DFT results

compound & system & functional & remark & C$_Q$(⁹¹Zr) [MHz] & quadrupolar asymmetry parameter η$_Q$ & net unpaired spin inside the atomic Voronoi polyhedron [electrons] \\
\hline
m-zirconia & substitutional Ga impurity at the Zr site paired with a substitutional Ge impurity at the Zr site (Ga$_{Zr}$–Ge$_{Zr}$), charge 0, spin 1/2, about C1 symmetry, nucleus: Zr with 7 O at 2.04 to 2.37 Å, 4.83 Å from the atom with the most spin & DFT-HSE06 & a lower, rearranged state exists & -34.1 & 0.44 & 0.000 \\